{"compound": "amorphous Ga-Zn mixed oxide with a molar Ga-to-Zn ratio of 1:5", "system": "O atom (bonded to 5 Zn; 2.91 Å from the defect) at interstitial H (charge +1; as a hydroxyl; nearest metals Zn at 2.4 Å, Zn at 2.5 Å, Zn at 2.5 Å, Zn at 2.6 Å and Zn at 2.8 Å)", "method": "LAK on r2SCAN geometries", "remark": "such values missed their lab check; a learned potential made the glass; includes a lasting rearrangement of the glass", "¹⁷O QCC (C_Q) [MHz]": 2.65}
{"compound": "α-NbO2", "system": "P_O defect, 16f Wyckoff site, 3 Nb neighbours, mean distance 2.04 Å", "method": "r²SCAN", "Bader charge of the P atom in charge state +1 [e]": -0.96, "Bader charge of the P atom in charge state 0 [e]": -1.03, "Bader charge of the P atom in charge state -1 [e]": -0.87}
{"compound": "lone tantalum adatom on a hexagonal BN monolayer", "method": "r2SCAN+rVV10", "remark": "functionals disagree on its spin", "closest N separation at the energetically most favourable adsorption site [angstrom]": 2.29, "elevation above the unadsorbed surface's outermost atom at the energetically lowest site [angstrom]": 2.34, "Bader charge at the preferred adsorption site [e]": 0.27, "absolute Hirshfeld spin moment of the adatom at its most stable site [μB]": 4.19}
{"compound": "clean NiSi(010) surface (indexed in Pnma with b as the shortest axis)", "system": "Pt atom (in C2H6Pt; bonded to 2 C, and to 2 Si and 2 Ni of the surface) of reacted Pt(MeCp)Me3 (split into C2H6Pt (on Ni and Si), C6H7 (on Ni and Si) and CH3 (on Si)), adsorbed at an areal density of 0.89/nm²", "method": "r2SCAN+rVV10", "remark": "the thin slab distorts; the surface is metastable, as it has a lower form; other products may be lower", "height above the topmost non-hydrogen atom of the adsorbate-free surface [angstrom]": 1.3}
{"compound": "monolayer of MoS2, then modified (added O: 5.7 per nm²)", "system": "recoil ejection of S from the surface, kick along the outward normal to the S atom, which has 2 S-Mo and 1 S-S bonds to the surface and lies 4.55 Å below the highest atom, 1.40 nm² cell at 0 K", "method": "RPBE on r2SCAN geometries", "remark": "not checked against measurements", "energy to remove a neutral S atom to infinity without relaxation [eV]": 4.27}
{"compound": "bare (111)-oriented aluminum surface", "system": "C atom (in C8H13Pt; bonded to 3 H and Pt; one of 2 alike) of the adsorbed product of the step Pt(MeCp)Me3 → Pt(MeCp)Me2* + Me*, adsorbed at an areal density of 0.91/nm²", "method": "RPBE ΔSCF on r2SCAN+rVV10 geometries", "remark": "not checked against measurements; the product may have lower forms", "C 1s BE shift (adsorbate-free surface WF added, ref. C bonded to 3 H and Pt in MeCpPtMe3 gas) [eV]": -1.41}
{"compound": "zinc-blende GaAs", "space_group": "F-43m", "system": "Ag_Ga defect, total magnetic moment 2 μB for q = 0 and 1 μB for q = -1", "method": "HISS", "remark": "such values missed their lab check", "photon energy of vertical emission on electron capture at charge 0, if radiative [eV]": 1.21, "vertical photoionization energy for electron emission from charge state -1 [eV]": 1.46, "vertical photoluminescence energy for hole capture at charge -1 [eV]": 0.26, "vertical photoionization energy for hole emission from charge state 0 [eV]": 0.51}
{"compound": "bare (110)-oriented tungsten surface", "system": "N atom (in C8H24N4Ta; bonded to 2 C and Ta) of reacted Ta(NMe2)5 (split into C8H24N4Ta (on W) and C2H6N (on W)), adsorbed at an areal density of 0.88/nm²", "method": "RPBE ΔSCF on r2SCAN+rVV10 geometries", "remark": "not checked against measurements; other products may be lower; the hole is probably overscreened in this small cell; a charge-transfer final state, so the main line may lie higher", "core-level N 1s binding-energy shift (relative to N bonded to 2 C and Ta in gaseous Ta(NMe2)5, a mean over 5 such atoms, after adding the adsorbate-free surface's work function) [eV]": -0.07}
{"compound": "gas-phase reaction Ni(PF3)4 → Ni(PF3)3 + PF3", "method": "ωB97M-V//PBE0-D3(BJ)", "remark": "this method missed its lab check", "reaction Gibbs free energy at 500 K and 1 bar [kJ/mol]": 38, "reaction Gibbs free energy at 700 K and 1 bar [kJ/mol]": -4}
{"compound": "low quartz (SiO2)", "system": "(Na_i–Al_Si) defect complex, net charge 0 e", "method": "r²SCAN", "Bader atomic charge at a single O site (distance to defect centre: 3.2 Å) [e]": -1.64, "average Bader charge of 2 O atoms 3.4 Å from the defect center [e]": -1.64, "Bader atomic charge at a single Si site (distance to defect centre: 3.5 Å) [e]": 3.25, "Bader atomic charge at a single O site (distance to defect centre: 3.5 Å) [e]": -1.64, "Bader atomic charge at a single Si site (distance to defect centre: 3.9 Å) [e]": 3.25, "Bader atomic charge at a single Si site (distance to defect centre: 4.0 Å) [e]": 3.26}
{"compound": "freestanding ZrO2 membrane with (-111) faces and 6 cation layers, derived from the monoclinic P21/c polymorph", "system": "clean surfaces, 2 In substituting for Zr and 1 O vacancy per 44 Å² cell, dopants in the central layers", "method": "r2SCAN+rVV10", "remark": "not checked against measurements; the k-mesh can miss a band edge", "ionization energy of the surface with the higher vacuum level [eV]": 6.84, "E_vac − E_VBM at the surface with the lower E_vac [eV]": 6.72, "electron affinity of the surface with the higher vacuum level [eV]": 3.53, "χ (surface with lower E_vac) [eV]": 3.41, "calculated band-gap energy (counting any surface states) [eV]": 3.31}
{"compound": "α-Al2O3", "space_group": "R-3c", "system": "(V_Al–Zn_Al) defect complex, charge -2, spin 1, about C1 symmetry, nucleus: O with 4 Al at 1.85 to 2.08 Å, 2.29 Å from the atom with the most spin", "method": "HSE06", "¹⁷O hyperfine coupling (A_xx + A_yy + A_zz)/3 [MHz]": -16.9, "anisotropic part b of the ¹⁷O hyperfine interaction (A∥ = a_iso + 2b) [MHz]": -11.5, "oxygen-17 quadrupole coupling constant (QCC) [MHz]": 3.37, "electric field gradient asymmetry parameter": 0.65, "spin density integrated over the atom's Voronoi cell [electrons]": 0.131, "PAW-sphere s spin population of the atom [electrons]": 0.005}